DFT results

| Crystal | System | Method | Remark | Result |
|---|---|---|---|---|
| single gas-phase pair of neutral F and Os atoms | lowest state found, φ defined by V(r) = (Z_1Z_2e²/4πε_0r)φ(r) | scalar-relativistic r²SCAN | not checked against measurements | screening function at an interatomic distance of 0.5 Å 0.0508; screening function at an interatomic distance of 0.6 Å 0.0329; screening function at an interatomic distance of 0.7 Å 0.0211 |
| BCl3 on trimethylsilylated α-cristobalite SiO2(101) (2.4 OSiMe3 and 2.4 OH per nm²) | coverage 0.61 per nm², reacted: split into BCH3Cl2 (with CH3 from the surface, unbound) and Cl (on Si), 1 B-Cl bond opened | ωB97M-V//r²SCAN+rVV10 | not checked against measurements; one of several forms of this termination; other products may be lower | adsorption energy with surface reaction, referenced to the gas-phase molecule (exothermic negative) -1.06 eV |
| N(CH3)2/ZrSi2(021) adlayer (Si-terminated substrate, axes c < a < b) | cell cross-section 0.92 nm^2 | RPBE//rev-vdW-DF2 | not checked against measurements; the surface itself rearranges; a forced packing, past saturation; may be far too high, as forms that rebuild the surface were set aside | average formation energy per adsorbate at a coverage of 7.6 nm⁻², relative to gas-phase CH4, NH3 and H2 3.98 eV |
| otherwise Cl-covered Si(001)-2×1 with rebonded SB steps | reaction CH3* + H* → CH4(g) (recombinative desorption) at two neighbouring rebonded atoms at a step's foot (Si-CH3 and Ge-H), 4.73 nm² cell | HSE06-D3(BJ)//r²SCAN+rVV10 with a CCSD(T) cluster correction | r2SCAN+rVV10 missed its lab check on barriers | activation barrier 2.95 eV; reverse activation barrier measured from the adsorbed final state 1.14 eV |
| Y-doped polar orthorhombic ZrO2 (Pca2₁) with Y on 6.25% of cation sites and charge-compensating vacancies on 1.56% of O sites | zero pressure, single Zr30Y2O63 SQS realization, uniform (no nucleation or domain walls) switching through the tetragonal phase | PBEsol | - | Psp (half the switching charge along c) 48.8 μC cm⁻² |
| pristine Cu(111) | tricarbonyl(trimethylenemethane)ruthenium adsorbed on a full inhibitor layer of CF3COOH (bound by CF3COOH → C2O2F3* + ½ H2; 6.1 per nm²), less one molecule per cell,, in-plane cell area 1.48 nm², pressure of the gas 10 Pa | transition-state theory on optB88-vdW//r²SCAN+rVV10 | not checked against measurements; with estimated vibrations | log10 of the fractional coverage of physisorbed or chemisorbed intact molecules in equilibrium with the gas at 250 °C, not counting reactions -6.3 |
| bare Rh(111) surface | C atom (bonded to 3 H and N; one of 6 alike) of intact adsorbed SiH(NMe2)3, adsorbed at an areal density of 1.01/nm² | r²SCAN+rVV10 | partly dissociated, with a bond stretched by over 18%; at best metastable, as a reacted form is lower | shortest C–H bond length 1.09 angstrom; largest bond length d(C–H) 1.10 angstrom; carbon–nitrogen bond length 1.47 angstrom; height z (z = 0 at the top heavy atom of the adsorbate-free surface) 2.8 angstrom |
| Rh(CH2CHCH2)(CO)2 adsorbed at the Si-terminated (011) face of MnP-structured RhSi, with axes b < a < c | - | rev-vdW-DF2 | this method missed its lab check | adsorption energy (negative values indicate binding) -2.82 eV; formation energy referenced to solid Rh and gas-phase CH4, H2O and H2 4.85 eV |
| (100) surface of β-ZrF4 | reaction Zr* + 4 F* + 2 CO(g) → Zr vacancy + ZrF4(CO)2(g) at a top Zr atom (originally bonded to 6 F), 1.54 nm^2 surface supercell | rev-vdW-DF2//r²SCAN+rVV10 | not checked against measurements | total reaction energy per atom removed 2.08 eV |
| hydroxylated monoclinic HfO2(001), with 7.6 bridging OH per nm² | band of the O-H stretch of hydrogen-bonded OH bonded to two Hf (2 modes per cell) at the reacting site before the step O-H* + SiMe3(NMe2) → O-SiMe3* + HNMe2, 1.1 nm² cell | rev-vdW-DF2 | - | mean length of the bonds involved in the stretch 0.995 angstrom |
| Langmuir–Hinshelwood reaction of Ta(NH)Br2* with H* yielding Ta(NH)Br* and HBr* on N-terminated epsilon-TaN(10-11) | - | RPBE//rev-vdW-DF2 | a much lower path may exist; only an estimate, as no saddle converged | transition-state energy relative to the separately adsorbed reactants 3.49 eV |
| bare Ru(0001) surface | surface Ru atom (bonded to 9 Ru, and to C of the adsorbate; level with the adsorbate-free surface's top heavy atom; one of 3 alike) beside reacted SiMe3(OEt) (split into C4H11OSi (on Ru) and CH3 (on Ru)), adsorbed at an areal density of 0.99/nm² | r²SCAN ΔSCF on r²SCAN+rVV10 geometries | its lab check passed, but had no case like this; other products may be lower | Fermi-referenced Ru 3d5/2 XPS binding energy calibrated to a single measured peak 279.73 eV; Ru 3d5/2 chemical shift referenced to the substrate's own Ru 3d5/2 line -0.27 eV; Ru 3d5/2 BE shift from the substrate line (initial-state part only) -0.22 eV; final-state relaxation term in BE(Ru 3d5/2) − BE(substrate Ru 3d5/2) -0.05 eV |
| gaseous GeEt3Cl⁻ | doublet, anion of: chlorotriethylgermane | ωB97X-D3(BJ) | the ion is at best metastable | ∠(C–Ge–Cl)_max 160 degrees |
| N_Ir defect 0.8 Å beneath the Si-terminated (011) surface of IrSi | unit cell with b < a < c, N leaves the site during geometry optimization | rev-vdW-DF2 | this method missed its lab check on pure metals; run without spin, though it may be magnetic; reference state: a whole plane shifted sideways, so it may depend on the slab's size | energy change on moving the impurity to this site from an equivalent site 3.5 Å below the surface -0.05 eV |
| the gas-phase dissociative electron attachment e⁻ + SnCl2(NEtMe) → SnCl2⁻ + NEtMe | - | PBE0-D3(BJ)//ωB97X-D3(BJ) | not checked against measurements | thermochemical threshold Eth(0 K) -0.56 eV |
| one Al atom on free-standing monolayer 1H-NbS2 with two S vacancies, one in each face and as close as they can be | - | r²SCAN+rVV10 on rev-vdW-DF2 geometries | not checked against measurements; noisy, as this method makes the sheet falsely magnetic | activation energy for penetration of the sheet from the site where it lands 1.94 eV |